DFT results

| compound | system | functional | remark | result |
|---|---|---|---|---|
| bare C54-phase TiSi2(001) | Hf(NO3)4 adsorbed, 1.57 nm² cell | r2SCAN+rVV10 | a lower, reacted state exists; a structure isn't fully relaxed; includes a rearrangement of the surface; the slab has a lower form | shortest distance from the molecule's O to the surface's Ti 1.97 Å; shortest distance from the molecule's N to the surface's Ti 2.06 Å; elongation of the molecule's most stretched N-O bond on adsorption 13 %; net Bader charge of the adsorbed molecule -1.73 e |
| clean TiN(100) | tricarbonyl(2,3-dimethylbutadiene)ruthenium adsorbed on a full inhibitor layer of 3-hexyne (bound by hexyne → C6H9* + ½ H2; 2.8 per nm²), 1.78 nm² cell | r2SCAN+rVV10 | its electronic state is in doubt | shortest distance from the molecule's O to the surface's Ti 2.51 Å; height of the precursor's Ru above the undisturbed layer's top heavy atom 0.5 Å; net Bader charge of the adsorbed molecule -0.04 e |